Calculated properties

According to r2SCAN ΔSCF, a Zn atom (neighbours O at 2.02, 2.06, 2.07 and 2.12 Å; H at 1.72 Å; nearest metal Zn at 2.82 Å; 1.72 Å from the defect) at an O vacancy holding one H (charge +1; as H on metal; the missing O was bonded to 2 Ga and 1 Zn; nearest metals Ga at 1.8 Å, Ga at 2.0 Å, Zn at 2.7 Å, Zn at 2.9 Å and Zn at 3.2 Å) in a-InGaZnO4 cooled at a rate of 3 × 10¹² K/s (remark: not checked against measurements; a learned potential made the glass; without the cell's charged background, about 0.2 eV higher per unit of positive charge) has a Zn 2p core-level shift (CLS) from the mean Zn binding energy in the pristine film of -0.08 eV. According to ωB97M-V/SMD//B3LYP-D4, the splitting by HF, with water as the solvent, of the Si–O bond in the SiH(SiH3)2-OH cluster used to model silicon (associative attack at 1 molar etchant, with 3 more water molecules included explicitly) (remark: this method missed its lab check; in ωB97M-V/SMD it lies below a neighboring minimum, so is no barrier from that side) has a first transition-state Gibbs energy referenced to infinitely separated reactants (silicon–fluorine bond formation and 2 hydrogen transfers, 25 °C) of 55.5 kJ/mol and a ΔG_TS2 (Si-O breaking + 2 H transfers, T = 25 °C, relative to the free reactants) of 58.9 kJ/mol. According to LC-ωPBE, a Si dangling bond (backed by two N and one O) near the interface of Si2N2O on Si(001) (3.5 Å into the amorphous Si2N2O from interface 1, total charge 0, reaction: Si• + H2O → Si-OH + H) (remark: one path at one site in one model; the released atom ends up bonded, not free; not checked against measurements) has an initial-state energy, EIS, with the lone neutral dangling bond and H2O in the gas phase as the energy zero of 0.04 eV, a transition-state energy relative to the isolated neutral dangling bond and gas-phase H2O of 1.24 eV and a ΔEFS vs. DB⁰ + H2O(g) of 0.01 eV. According to optB88-vdW//rev-vdW-DF2, decomposition of adsorbed Ir(CH2CHCH2)(CH2CHCH) to adsorbed Ir(CH2CHCH2) and adsorbed CH2CHCH on the Ir(111) surface (remark: the same calculation in rev-vdW-DF2 missed its lab check) has an activation barrier relative to the adsorbed reactant of 0.48 eV. At the rev-vdW-DF2//r2SCAN+rVV10 level, the reaction Hf* + 4 F* + Zn(C2H5)2(g) → Hf vacancy + HfF3(C2H5)(g) + ZnF(C2H5)(g) at a top Hf atom (originally bonded to 6 F) on amorphous HfF4 (a-HfF4) (1.39 nm² surface cell) (remark: r2SCAN+rVV10 missed its lab check on which materials etch; one site of one small amorphous model) shows a ΔE_overall per atom removed of 3.23 eV. According to r2SCAN-D4/SMD//B3LYP-D4, the aqueous cleavage of the Ge-H bond of GeH(GeH3)2-H (a cluster model of germanium) by water (helped by H3PO4) (3 more waters included explicitly, 1 mol dm⁻³ etchant, proceeds directly with no adduct) (remark: this method missed its lab check) has a G(TS) − ΣG(isolated reactants) at 25 °C for Ge–O formation and Ge–H scission with transfer of 3 H of 143.2 kJ/mol and a ΔGPC relative to isolated reactants (T = 25 °C) of 20.0 kJ/mol. According to r2SCAN+rVV10, (CH)_Se in free-standing monolayer InSe (remark: not checked against measurements) has a formation energy when neutral (from graphite, H2 gas and solid Se) of 3.64 eV. According to DFT-PBEsol, a rutile cell of 8 TiO2 formula units with 2 Ti replaced with La and 1 O atom removed (pseudomorphic (101) film on SnO2, lowest-energy arrangement identified, space group P1, parent rutile axes, single-domain constant-strain response at 0 K) (remark: the same calculation in r2SCAN+rVV10 missed its lab check; the rutile cell is probably only metastable; the rutile cell is partly reconstructed; for one orientation of the dopants; undoped rutile TiO2 comes out much too soft) has an average static dielectric constant of 23.7, a zero-frequency dielectric constant for E ⊥ film plane of 30.6, a static dielectric constant along a of 22.6, a zero-frequency dielectric constant for E ∥ b of 20.7 and a zero-frequency relative permittivity for E ∥ c of 27.9. According to PBEsol at r2SCAN's lattice, the vacancy–H complex (V_{Zr}–H_{i}) in monoclinic zirconium dioxide (charge -3, C1 symmetry, local vibrational mode: the 2nd highest of 2, a bend or wag of H across its bond to O) (remark: the structure may be metastable in r2SCAN) has an ω_harm of 992 cm^-1. At the r2SCAN molecular dynamics level, the recoil ejection of AlF from the surface of fluorinated α-Al2O3(0001), with 15.3 bridging F per nm² (kick along the outward normal to the group AlF as a whole with ligands that it shared with its neighbours, which has 3 Al-O, 2 Al-F and 1 F-Al bonds to the surface and whose Al lies 0.84 Å below the highest atom, 1.37 nm² cell at 0 K, one trajectory after a recoil of 7.416 eV) (remark: may be off, as the trajectory didn't conserve energy well) shows a PE gain (t = 154.67 fs) of 5.32 eV. At the rev-vdW-DF2 level, the sublimation reaction 1/4 Ta4F20(s) = TaF5(g) (crystal of discrete molecules packed in C2/m, 1 f.u. in the primitive cell) (remark: this method missed its lab check on differences between like compounds) shows a zero-point contribution to ΔH_sub of -3.0 kJ/mol. At the r2SCAN + transition-state theory level, O vacancy in amorphous Ga–Zn–O with a cation ratio Ga:Zn of 1:5 (mean over samples) (remark: a learned potential made the glass; not checked against measurements) shows a log₁₀(D / cm² s⁻¹) in charge state +2 at 100 °C of -20.9, a log₁₀(D / cm² s⁻¹) in charge state +2 at 200 °C of -16.8, a log₁₀(D / cm² s⁻¹) in charge state +2 at 300 °C of -14.1 and a log₁₀(D / cm² s⁻¹) in charge state +2 at 400 °C of -12.2.